Calculated properties

Compound; System; Functional; Remark; Result
α-cristobalite SiO2(101) with 4.9 single silanols per nm²; "C atom (in a molecule with no bond to the surface; bonded to H and 2 C; one of 5 alike) of intact adsorbed PhSH, coverage 0.61 per nm²"; r2SCAN+rVV10; -; "carbon–hydrogen bond length 1.08 angstrom; smallest bond length d(C–C) 1.39 angstrom; maximum C–C bond length 1.40 angstrom; height h above the top non-H atom of the adsorbate-free slab 1.4 angstrom"
clean W(110); C atom (bonded to H, 2 C and Ru, and to W of the surface) of intact adsorbed RuCp2, coverage = 0.88/nm2; r2SCAN+rVV10; partly dissociated, with a bond stretched by over 18%; "carbon–hydrogen bond length 1.14 angstrom; smallest bond length d(C–C) 1.44 angstrom; maximum C–C bond length 1.52 angstrom; carbon–ruthenium bond length 2.35 angstrom; distance from adsorbate C to the bonded surface W atom 2.26 angstrom; height h above the top non-H atom of the adsorbate-free slab 2.3 angstrom"
bare Ru(0001); "C atom (in C8H10O2Ru; bonded to 2 H, C and Ru; one of 2 alike) of the adsorbed product of the step Ru(dmbd)(CO)3 → Ru(dmbd)(CO)2* + CO* (dmbd = 2,3-dimethylbutadiene), coverage 0.99 per nm²"; r2SCAN+rVV10; the product may have lower forms; "carbon–hydrogen bond length 1.08 angstrom; d(C–C) 1.42 angstrom; carbon–ruthenium bond length 2.20 angstrom; height h above the top non-H atom of the adsorbate-free slab 4.2 angstrom"
bare, unpassivated (-111) surface of the monoclinic polymorph of ZrO2; "C atom (bonded to 3 H and Si; one of 3 alike) of intact adsorbed SiMe3(NMe2), coverage = 0.75/nm2"; r2SCAN+rVV10; -; "carbon–hydrogen bond length 1.09 angstrom; carbon–silicon bond length 1.87 angstrom; height h above the top non-H atom of the adsorbate-free slab 4.4 angstrom"
clean Mo(110); "C atom (bonded to 3 H and C; one of 2 alike) of intact adsorbed iPrOH, coverage = 0.89/nm2"; r2SCAN+rVV10; -; "carbon–hydrogen bond length 1.09 angstrom; d(C–C) 1.51 angstrom; height h above the top non-H atom of the adsorbate-free slab 3.9 angstrom"
bare RuAl (110) substrate; C atom (bonded to H, O and 2 C) of intact adsorbed AlMe2(OiPr), coverage = 1.00/nm2; r2SCAN+rVV10; at best metastable, as a reacted form is lower; "carbon–hydrogen bond length 1.10 angstrom; carbon–oxygen bond length 1.43 angstrom; smallest bond length d(C–C) 1.51 angstrom; maximum C–C bond length 1.52 angstrom; height h above the top non-H atom of the adsorbate-free slab 3.1 angstrom"
GaAs(110) fully covered with Ga-OH and As-H groups (one OH per top Ga, one H per top As); "C atom (in C6H18HfN3; bonded to 3 H and N; one of 6 alike) of the adsorbed product of the step O-H* + Hf(NMe2)4 → O-Hf(NMe2)3* + HNMe2, coverage = 0.74/nm2"; r2SCAN+rVV10; "the surface is metastable, as it has a lower form; the product may have lower forms"; "carbon–hydrogen bond length 1.10 angstrom; carbon–nitrogen bond length 1.45 angstrom; height h above the top non-H atom of the adsorbate-free slab 2.6 angstrom"
silicon; C–H complex (C_i–H_i), Cs-symmetric defect, net charge +1; HSE06 at r2SCAN's lattice; -; C–H bond length at the defect (64-site supercell, single k-point) 1.098 angstrom
gaseous (tert-butylimido)tris(diethylamido)tantalum (Ta(NtBu)(NEt2)3); "C atom (bonded to 3 H and C; C-C 1.52 Å; one of 6 alike), molecule in vacuo"; r2SCAN+rVV10; -; carbon–hydrogen bond length 1.09 angstrom
clean Cu(111); "C atom (in C5H5; bonded to H and 2 C) of reacted MgCp2 (split into C5H5Mg (on Cu) and C5H5 (on Cu)), coverage = 1.14/nm2"; r2SCAN+rVV10; other products may be lower; "carbon–hydrogen bond length 1.08 angstrom; smallest bond length d(C–C) 1.42 angstrom; maximum C–C bond length 1.43 angstrom; height h above the top non-H atom of the adsorbate-free slab 2.2 angstrom"
hydroxyl-terminated α-Al2O3(0001) at a bridging OH coverage of 15.3 nm⁻²; "C atom (bonded to 2 H, C and Ga; one of 3 alike) of intact adsorbed GaEt3, coverage = 0.73/nm2"; r2SCAN+rVV10; -; "carbon–hydrogen bond length 1.10 angstrom; d(C–C) 1.54 angstrom; carbon–gallium bond length 2.01 angstrom; height h above the top non-H atom of the adsorbate-free slab 2.8 angstrom"
bare Ir(111); "C atom (in C6H14NSi; bonded to H, N and 2 C; one of 2 alike) of reacted SiH3(NiPr2) (split into C6H14NSi (on Ir) and 3 × H (on Ir)), coverage 0.98 per nm²"; r2SCAN+rVV10; other products may be lower; "carbon–hydrogen bond length 1.09 angstrom; carbon–nitrogen bond length 1.48 angstrom; d(C–C) 1.53 angstrom; height h above the top non-H atom of the adsorbate-free slab 4.4 angstrom"
hydroxylated monoclinic HfO2(-111) surface (2.3 terminal OH/nm², 2.3 bridging OH/nm²); "C atom (in C3H7Cl2Si; bonded to 2 H and 2 C) of reacted Si(nPr)Cl3 (split into C3H7Cl2Si (on Hf and O) and Cl (on Hf)), coverage = 0.76/nm2"; r2SCAN+rVV10; other products may be lower; "carbon–hydrogen bond length 1.09 angstrom; smallest bond length d(C–C) 1.52 angstrom; maximum C–C bond length 1.54 angstrom; height h above the top non-H atom of the adsorbate-free slab 2.4 angstrom"
clean NiSi(010) (Pnma setting, b the shortest axis); "C atom (in C2H5; bonded to 3 H and C; one of 2 alike) of reacted GaEt3 (split into C2H5Ga (on Ni) and 2 × C2H5 (on Si)), coverage = 0.89/nm2"; r2SCAN+rVV10; "the thin slab distorts; the surface is metastable, as it has a lower form; other products may be lower"; "carbon–hydrogen bond length 1.09 angstrom; d(C–C) 1.53 angstrom; height h above the top non-H atom of the adsorbate-free slab 2.5 angstrom"
amorphous InGaZnO4 with 6.9 OH groups/nm²; C atom (bonded to 2 H and C, and to Ga of the surface) of intact adsorbed C2H4, coverage = 0.86/nm2; r2SCAN+rVV10; "one small patch, and a learned potential made the glass; the surface is metastable, as it has a lower form; a bond of the surface opens"; "carbon–hydrogen bond length 1.09 angstrom; d(C–C) 1.53 angstrom; distance from adsorbate C to the bonded surface Ga atom 1.97 angstrom; height h above the top non-H atom of the adsorbate-free slab 0.7 angstrom"